Simulation summary

When an N atom (bonded to N, and to Rh of the surface) of intact adsorbed N2 on pristine Rh(111) (adsorbate coverage of 1.01 per nm²) is calculated with PBEsol ΔSCF on r2SCAN+rVV10 geometries (remark: not checked against measurements), the N 1s XPS chemical shift referenced to N bonded to N in gas-phase N2, with the work function of the surface without adsorbate added is -4.13 eV.
When gaseous GeCl3(NHMe)⁺ (doublet, cation of: trichloro(methylamino)germane) is calculated with ωB97X-D3(BJ), the E_ZPE is 1.563 eV.
When CHNHCHC adsorbed on the Ni(111) surface is calculated with r2SCAN+rVV10//rev-vdW-DF2 (remark: the same calculation in rev-vdW-DF2 missed its lab check), the energy of formation from CH4(g), NH3(g) and H2(g) is 4.50 eV.
When a Ga atom (bonded to 4 O; 3.43 Å from the defect) at an O vacancy (charge +2; the missing O was bonded to 2 In, 1 Ga and 1 Zn; nearest metals In at 2.2 Å, Ga at 2.3 Å, In at 2.3 Å, Zn at 2.9 Å and Zn at 3.4 Å) in amorphous In-Ga-Zn oxide (In:Ga:Zn = 2:1:3) is calculated with HSE06 on r2SCAN geometries (remark: such values missed their lab check; a learned potential made the glass; includes a lasting rearrangement of the glass; the sign means little, as η is near 1), the ⁷¹Ga quadrupole coupling constant (C_Q) is -18.4 MHz.
We ran r2SCAN molecular dynamics on the recoil ejection of O from the surface of initially bare W(110), then modified (added O: 7.1 per nm²) (kick along the outward normal to the O atom, which has 3 O-W bonds to the surface and is outermost, 0.85 nm² cell at 0 K) (remark: not checked against measurements) and found that its outward kinetic energy of escaped oxygen (estimated, 7.773 eV recoil) is 0.25 eV and its outward kinetic energy of escaped oxygen (estimated, 10.6 eV recoil) is 3.12 eV.
We ran r2SCAN ΔSCF on r2SCAN+rVV10 geometries on a Pt atom (in C9H15Pt; bonded to 8 C) of the adsorbed product of the step Pt(MeCp)Me3 → C9H15Pt* + H* (Pt(MeCp)Me3 dissociates at a C-H bond of the ring's methyl) on (0001) face of ruthenium with 25% of its hcp hollows filled by oxygen in a 2×2 superstructure (adsorbate coverage of 0.99 per nm²) (remark: its lab check passed, but had no case like this; its calibration, in a metal, may not carry over; the product may have lower forms; less sure for a transition metal in a compound) and found that its Pt 4f7/2 binding energy (referenced to the Fermi level, calibrated to one measured line) is 73.43 eV.
When the reaction NHN* → N2* + H* on Hf/N-terminated HfN(100) is calculated with RPBE//rev-vdW-DF2 (remark: not checked against measurements; the program warned about an electronic state), the ΔEr (each adsorbed species calculated separately) is -0.56 eV.
We ran HSE06 on interstitial O in a non-crystalline In-Ga-Zn mixed oxide (In:Ga:Zn = 1:1:2 by moles of metal) (at a site where it rests at charge 0 as a peroxide ion, with O bonded to Ga at 1.90 Å, In at 2.47 Å, and O bonded to Ga at 1.89 Å, Zn at 2.03 Å, Fermi level at the conduction band minimum, against ½O2) (remark: a learned potential made the glass; not checked against measurements, and a related check on crystals missed; one site in one model; includes a lasting rearrangement of the glass) and found that its defect formation energy E^f[X^q] for q = -2 is -0.60 eV.